Simulation summary

formula  system  functional  highest occupied level relative to vacuum on the atom side [eV]  ε$_{LUMO}$ relative to E$_{vac}$ on the atom's side [eV]
single W atom on suspended 1H-MoS$_{2}$ monolayer with a nearest opposite-face pair of S vacancies at 4% biaxial tension  initial adsorption site, periodic layer of 79 atoms per supercell  HSE06+rVV10 on r2SCAN+rVV10 geometries  -5.91  -4.97
one Fe atom on free-standing monolayer GaSe with one Se vacancy in the upper face  where it lands from above, in a periodic sheet of 63 atoms  HSE06+rVV10 on r2SCAN+rVV10 geometries  -5.55  -3.72
one Cr atom on free-standing pristine monolayer 1H-MoSe2  where it lands, in a periodic sheet of 81 atoms  HSE06+rVV10 on r2SCAN+rVV10 geometries  -4.21  -3.69
single manganese adatom on suspended monolayer HfSe$_{2}$ (1T polytype) without defects  initial adsorption site, periodic layer of 48 atoms per supercell  HSE06+rVV10 on r2SCAN+rVV10 geometries  -4.99  -4.58
one titanium atom on an unsupported 1H-WS$_{2}$ monolayer with two neighbouring columns of sulfur removed  initial adsorption site, periodic layer of 77 atoms per supercell  r2SCAN+rVV10  -5.33  -4.40
single platinum adatom on suspended monolayer PtS$_{2}$ (1T polytype) without defects  initial adsorption site, periodic layer of 48 atoms per supercell  r2SCAN+rVV10  -6.08  -4.87
Ir single atom on defective free-standing 1H-WSe$_{2}$ monolayer with a seven-atom vacancy (1 W + its 6 Se neighbours)  initial adsorption site, periodic layer of 74 atoms per supercell  r2SCAN+rVV10  -5.29  -5.00
single Rh atom on freestanding monolayer h-BN with one B vacancy  initial adsorption site, periodic layer of 71 atoms per supercell  r2SCAN+rVV10  -5.11  -2.88